{"compound": "amorphous multicomponent oxide with In, Ga and Zn cations in a mole ratio of 3:2:1", "system": "O atom (bonded to 3 In and 1 Zn; 2.85 Å from the defect) at an O vacancy holding one H (charge +1; as H on metal; the missing O was bonded to 2 In, 1 Ga and 1 Zn; nearest metals In at 2.0 Å, In at 2.1 Å, Ga at 2.7 Å, Zn at 2.9 Å and Zn at 3.0 Å)", "method": "HSE06 on r²SCAN geometries", "remark": "such values missed their lab check; a learned potential made the glass", "¹⁷O C_Q [MHz]": -3.06}
{"compound": "uncovered (111) face of silver", "system": "Cl atom (bonded to 3 Ag of the surface) of the adsorbed product of the step MoCl5 → MoCl4* + Cl*, at a coverage of 0.87/nm²", "method": "RPBE ΔSCF on r²SCAN+rVV10 geometries", "remark": "its lab check passed, but had no case like this; may be in another magnetic state; the product may have lower forms", "E_B(Cl 2p3/2) (E_F = 0, calibrated to one experimental line) [eV]": 196.68}
{"compound": "m-zirconium(IV) oxide", "system": "O interstitial (O_i), net spin moment: 0 μB for charge +2, 1 μB for charge +1", "method": "HISS", "remark": "a lower electronic state was found; one charge is never the lowest (negative U); such values missed their lab check", "Franck–Condon energy E_FC in final charge state +2, from the ground-state geometry of initial charge state +1 [eV]": 2.31, "mean number of phonons emitted (Huang–Rhys factor) on relaxing in charge state +2 from the charge +1 geometry": 33, "ħΩ (charge +2, +2/+1 configuration coordinate) [meV]": 69, "Franck–Condon energy E_FC in final charge state +1, from the ground-state geometry of initial charge state +2 [eV]": 4.39, "mean number of phonons emitted (Huang–Rhys factor) on relaxing in charge state +1 from the charge +2 geometry": 130, "ħΩ (charge +1, +2/+1 configuration coordinate) [meV]": 33}
{"compound": "adsorbed AlCl3 on IrAl(110) (mixed Al/Ir termination, Cl precoverage 7.8 nm⁻²)", "system": "simulation cell of 1.02 nm² in the surface plane", "method": "r²SCAN+rVV10//rev-vdW-DF2", "remark": "the same calculation in rev-vdW-DF2 missed its lab check on clean surfaces; an adsorbed state may be short-lived; it may split as it lands", "adsorption energy, with more negative values meaning stronger binding [eV]": 0.52, "adsorption energy difference from the bare surface (positive if weaker) [eV]": 2.81}
{"compound": "single Li adatom on free-standing monolayer h-BN with one B monovacancy under 4% biaxial tensile strain", "system": "adsorbed state, 71-atom supercell of the sheet", "method": "HSE06+rVV10 on r²SCAN+rVV10 geometries", "energy of the highest occupied state referenced to the atom-side vacuum level [eV]": -6.16, "ε_LUMO relative to E_vac on the atom's side [eV]": -4.42}
{"compound": "hydroxylated (0001) slab of wurtzite ZnO (bridging OH: 5.6 nm⁻²)", "system": "Sn atom (in ClHOSn; bonded to O and Cl, and to 2 O of the surface) of the adsorbed product of the step O-SnCl3* + H2O → O-SnCl2(OH)* + HCl (earlier: SnCl4 binds at O-H and loses Cl as HCl), at a coverage of 0.92/nm²", "method": "r²SCAN ΔSCF on r²SCAN+rVV10 geometries", "remark": "not checked against measurements; the slab has an unscreened polarization field; the product may have lower forms", "Sn 3d5/2 BE shift, initial-state part (reference: Sn bonded to 4 Cl in gas-phase SnCl4) [eV]": -3.79}
{"compound": "dissociation of adsorbed CH3CH(CH3)OH into adsorbed CH3CH(CH2)OH and H on Rh(111) at an EtCp precoverage of 1.9 nm⁻²", "system": "simulation cell of 1.57 nm² in the surface plane", "method": "r²SCAN+rVV10//rev-vdW-DF2", "remark": "the same calculation in rev-vdW-DF2 missed its lab check on clean surfaces' barriers; any barrier to entering the layer is left out; the slab's lower magnetic state isn't used", "E_a,app (from the gas-phase reactant) [eV]": -0.05}
{"compound": "amorphous multicomponent oxide with In, Ga and Zn cations in a mole ratio of 2:1:1", "system": "O atom (neighbours In at 2.05 Å (which has 4 O), In at 2.07 Å (5 O), In at 2.12 Å (5 O); 2.22 Å from the defect) at an O vacancy (charge +2; the missing O was bonded to 2 In and 2 Ga; nearest metals In at 2.2 Å, In at 2.5 Å, Ga at 2.5 Å, Ga at 2.6 Å and In at 3.0 Å), 1 eV broadening, energies calibrated against the measured ZnO peak", "method": "r²SCAN with half a core hole", "remark": "not checked against measurements; a learned potential made the glass; includes a lasting rearrangement of the glass", "O K-edge XANES peak height (absolute cross section, peak 1 of 3) [Mb]": 1.30, "cross section at the 2nd of 3 maxima in the O K-edge NEXAFS [Mb]": 0.73, "O K-edge NEXAFS cross section at the 3rd of 3 maxima [Mb]": 0.54}
{"compound": "reaction MoO2(acac)2* → MoO2(CH3C(O)CC(CH3)O)(acac)* + H* on Mo(110) precovered with 14.3 Zn per nm²", "system": "1.75 nm² cell, acac: acetylacetonate", "method": "RPBE//rev-vdW-DF2", "E_a,app (from the gas-phase reactant) [eV]": 2.43}
{"compound": "Rh atom inserted into amorphous SrTiO3", "system": "0 charge state, average over supercells", "method": "DD-PBE0 on r²SCAN geometries", "remark": "not checked against measurements; a learned potential made the glass", "effective migration barrier over 10 Å, measured from the lowest site [eV]": 1.44}
{"compound": "the reaction Ru(MeCp)2* → Ru(cyclo[C(CH2)CHCHCHCH])(MeCp)* + H* on Ru(0001) precovered with 7.5 NH per nm²", "system": "1.59 nm² cell", "method": "RPBE//rev-vdW-DF2", "remark": "the layer has a lower arrangement that the search missed; any barrier to entering the layer is left out", "E_a,app (from the gas-phase reactant) [eV]": 2.38}
{"compound": "low-cristobalite SiO2 (101) facet carrying trimethylsilyloxy groups at 2.4/nm² and OH at 2.4/nm²", "system": "Cl atom (bonded to In; one of 3 alike) of intact adsorbed InCl3, at a coverage of 0.61/nm²", "method": "r²SCAN on r²SCAN+rVV10 geometries", "remark": "one of several forms of this termination", "Bader charge on Cl in the ground state [e]": -0.57, "q_Bader(Cl) with the core hole (hole charge included) [e]": 0.12, "screening electrons gained by the adsorbate with the core hole (Bader count, which overstates charge transfer)": 0.12, "initial-state ΔBE(Cl 2p3/2) range across like atoms (max − min) [eV]": 0.34}
{"compound": "SiH3N(C(CH3)(NCH(CH3)2))(CH(CH3)2)* → SiH2N(C(CH3)(NCH(CH3)2))(CH(CH3)2)* + H* on Co(0001)", "method": "rev-vdW-DF2", "remark": "this method missed its lab check; a lower, chelated state may have been missed; the path may rise further; it probably has a faster way to split; only an estimate, as no saddle converged; further bonds break past the saddle", "activation energy from the adsorbed reactant [eV]": 0.13}
{"compound": "gas-phase dissociation HfCl3(hmds)⁻ → HfCl2(hmds)⁻ + Cl", "system": "hmds: bis(trimethylsilyl)amido", "method": "ωB97M-V//ωB97X-D3(BJ)", "remark": "not checked against measurements", "energy of dissociation at 0 K [eV]": 5.13}
{"compound": "the aqueous cleavage of the Si-N bond of Si(NHSiH3)(OH)2-NHSiH3 (a cluster model of silicon nitride) by two HF", "system": "3 further explicit waters, etchant at 1 mol/L, its parts already together, associative path", "method": "B3LYP-D4/C-PCM", "remark": "this method missed its lab check; ωB97M-V's Si-N barriers are far below those from measured etch rates", "free-energy increase ΔG at 25 °C between the two states identified by ωB97M-V as setting the barrier [kJ/mol]": 44.5}
{"compound": "bare Ta(110)", "system": "ordered monolayer of the sulfonic acid C10H5F17O3S (R-SO3H → RSO3* + ½ H2, R = 1H,1H,2H,2H-perfluorodecyl), 3.26 molecules per nm², 1 per cell", "method": "rev-vdW-DF2", "remark": "this kind of calculation missed its lab check; such changes were mostly too negative", "work function shift ΔΦ on coating [eV]": -1.34}
{"compound": "W replacing Si at the coincidence-lattice interface between Si-terminated CoSi2(111) and N-terminated TaN(0001) in the WC structure", "system": "solute occupying the most open Si site, one per 0.86 nm², surface cells matched 7:12, rotated by 10.9°, TaN strained -2.2% and -2.2%", "method": "r2SCAN", "remark": "not checked against measurements; an idealized interface, with no sites tried inside the TaN; a lower structure may exist; the clean interface may be only metastable", "segregation energy relative to a substitutional site in bulk CoSi2 (negative = favorable segregation) [eV]": 0.28}
{"compound": "free-standing rutile (P42/mnm) TiO2(110) slab with 6 cation layers", "system": "2×1 cell, bare, 1 Al_Ti + 1 H_i per 38 Å² cell, dopants in the second cation layer", "method": "r²SCAN+rVV10", "remark": "not checked against measurements; the k-mesh can miss a band edge", "depth of the valence band maximum below the vacuum level of the face near the dopants [eV]": 7.71, "ionization energy I of the face farther from the dopants [eV]": 7.63, "dopant-side electron affinity [eV]": 5.36, "electron affinity χ on the far side of the film [eV]": 5.27, "calculated VBM–CBM gap (counting any surface states) [eV]": 2.36}
{"compound": "Si-H bond cleavage in SiH(SiH3)2-H (Si cluster model) by aqueous HF", "system": "1 additional explicit water molecule(s), etchant 1 mol/L, direct mechanism without adduct", "method": "LC-ωPBE-D3(BJ)/SMD//B3LYP-D4", "remark": "this method missed its lab check", "ΔG‡ at 25 °C (maximum rise in G from the reactants or any prior minimum) [kJ/mol]": 153.9, "log10 of the Eyring rate constant per bond (s⁻¹) at 25 °C and 1 M etchant": -14.2}
{"compound": "Ge(110):H (1 H per top Ge)", "system": "etch step (*Ge)(*GeH)2Ge(OH) + H2O(g) + H2O(g) → (*Ge)(*GeH)Ge(OH)2 + *GeH2 + H2O(g) (H2O breaking the Ge-Ge chain bond, with a second H2O as the proton's relay), periodic slab with a lateral area of 1.36 nm²", "method": "RPBE//r²SCAN+rVV10", "remark": "r2SCAN+rVV10 missed its lab check on barriers; a lower path may exist", "E_a (from the adsorbed state) [eV]": 2.77, "TS energy relative to isolated reactants [eV]": 2.42, "reverse barrier from the adsorbed products [eV]": 0.96}
{"compound": "CH3CH(CH3)NC(CH2)NC(CH2)CH3* → CH3C(CH2)NC(CH2)NC(CH3)CH3* + H* step on the (001) face of Al/Cu-terminated η2-CuAl, indexed with b < c < a", "method": "optB88-vdW//rev-vdW-DF2", "remark": "the same calculation in rev-vdW-DF2 missed its lab check", "activation energy from the adsorbed reactant [eV]": 1.30}
{"compound": "c-C(CH)CCCCH(O)/Ir(100)", "method": "RPBE//rev-vdW-DF2", "remark": "the same calculation in rev-vdW-DF2 missed its lab check", "ΔE_form with CH4, H2O and H2 gases as the energy reference [eV]": 10.84}
{"compound": "amorphous In-Ga-Zn oxide (In:Ga:Zn = 3:1:1)", "system": "O atom (bonded to 3 In; 2.90 Å from the defect) (the lower in shift of 2 such) at interstitial H (charge -1; as H on metal; nearest metals In at 1.8 Å, In at 2.2 Å, In at 2.8 Å, Ga at 3.6 Å and In at 3.6 Å)", "method": "r2SCAN", "remark": "not checked against measurements; a learned potential made the glass; the structure isn't a minimum in HSE06; usually not the lowest form at this charge; includes a lasting rearrangement of the glass; without the cell's charged background, about 0.2 eV higher per unit of positive charge; with the core hole its sign may differ", "initial-state O 1s core-level shift (CLS) from the mean O binding energy in the defect-free film [eV]": -0.47, "O 1s binding energy shift without final-state effects, relative to the same atom in the absence of the defect [eV]": 0.20}
{"compound": "amorphous multicomponent oxide with In, Ga and Zn cations in a mole ratio of 1:3:6", "system": "O atom (bonded to 4 Zn at 1.95 to 2.02 Å), quenched structure 5, no defects", "method": "r²SCAN with semicore states", "remark": "such values missed their lab check; a learned potential made the glass", "¹⁷O C_Q [MHz]": -0.93}
{"compound": "otherwise clean AlAs(110) surface", "system": "reaction AsH3(g) + CH3* → AsH2* + CH4(g) (exchange with a surface group; the molecule's H atom bonds to the surface group's C atom, and the rest of the molecule stays on the surface) at a surface Al atom, next to an H-covered As atom, in-plane cell area 1.36 nm²", "method": "r²SCAN+rVV10", "zero-point correction to E_a from the adsorbed state [eV]": -0.06}
{"compound": "the fourth intermediate in the aqueous cleavage of the Si-N bond of SiF3-NHSi(NH2)3 (a cluster model of silicon nitride) by F⁻", "system": "3 further explicit waters, etchant at 1 mol/L, associative path; at this point: adduct", "method": "ωB97M-V/SMD//B3LYP-D4", "Wiberg index of the scissile Si–N bond to the leaving group": 0.40, "IAO-derived charge of the silicon center [e]": 1.96, "net atomic charge of the leaving N from IAO population analysis [e]": -0.94, "Wiberg bond order of the new Si–O bond": 0.57}
{"compound": "surface step Zr(CH3CH(CH2)CH3)I3* → ZrI3* + CH3CH(CH2)CH3* on ZrAl3(110) (D023 structure, Al-terminated)", "method": "optB88-vdW//rev-vdW-DF2", "remark": "this method puts whole depositions too far uphill", "surface reaction energy ΔE, each adsorbate in its own cell [eV]": 0.14}
{"compound": "aqueous SiF3-OSiH3 + F⁻ reaction (Si–O cleavage, SiO2 cluster model)", "system": "2 extra explicit H2O, [etchant] = 1 M, associative pathway", "method": "r²SCAN-D4/SMD//B3LYP-D4", "remark": "this method missed its lab check; no saddle was found, so a constrained structure stands in for it", "relative Gibbs energy of TS1 (Si-F formation, 25 °C, separated reactants taken as zero) [kJ/mol]": 21.3}
{"compound": "H3PO4-aided Si-O hydrolysis step in aqueous etching of Zr silicate (cluster model SiF3-OZr(OH)3)", "system": "3 extra explicit H2O, [etchant] = 1 M, associative pathway", "method": "r²SCAN-D4/SMD//B3LYP-D4", "remark": "this method missed its lab check; includes the metal's uptake of water; the metal may hold too few waters; forms with a further bridge, which can be much lower, were left out", "G_rel of the product complex (25 °C, reference: infinitely separated reactants) [kJ/mol]": -44.3}
{"compound": "amorphous indium zinc oxide with an atomic In:Zn ratio of 1:2", "system": "Zn atom (bonded to 4 O; 3.25 Å from the defect) at an O vacancy (charge 0; the missing O was bonded to 2 In and 2 Zn; nearest metals Zn at 1.7 Å, In at 2.1 Å, In at 2.1 Å, Zn at 2.7 Å and Zn at 3.3 Å)", "method": "HSE06 on r²SCAN geometries", "remark": "such values missed their lab check; a learned potential made the glass; it may ionize in a larger cell", "⁶⁷Zn C_Q [MHz]": 24.7}
{"compound": "titanium(III) nitride (TiN)", "space_group": "Fm-3m, #225", "system": "cleavage through a sheet of interstitial O in the (100) plane, O coverage 2.79 nm⁻², i.e. 1 per 4 surface primitive cells, neutral supercell, cut at a 2.12 Å interplanar spacing, both faces Ti/N-terminated, pre-cleavage state with O embedded in the bulk", "method": "r2SCAN", "q_Bader(O) [e]": -1.15, "shortest O-Ti interatomic distance [angstrom]": 1.927, "elongation along the sheet normal [angstrom]": 0.33}
{"compound": "amorphous gallium zinc oxide with an atomic Ga:Zn ratio of 1:2", "system": "Zn atom (bonded to 4 O; 3.14 Å from the defect) at interstitial H (charge -1; as a hydroxyl; nearest metals Zn at 2.4 Å, Zn at 2.6 Å, Zn at 2.6 Å, Zn at 2.6 Å and Zn at 2.7 Å)", "method": "r2SCAN", "remark": "such values missed their lab check; a learned potential made the glass; metals trap two of the electrons, and in HSE06 such forms are almost never as stable as charge +1; includes a lasting rearrangement of the glass", "⁶⁷Zn C_Q [MHz]": 18.5, "asymmetry η_Q of the quadrupole coupling tensor": 0.15}